Computed values

Within r2SCAN, orthorhombic La3Au4Ge4 (Immm) is found to have a number of electrons in occupied 4s states per Ge atom of 1.4, a centre of gravity of the occupied Ge 4s states with respect to the Fermi energy of -8.81 eV, a number of electrons in occupied 4p states per Ge atom of 3.1 and a centre of gravity of the occupied Ge 4p states with respect to the Fermi energy of -2.95 eV.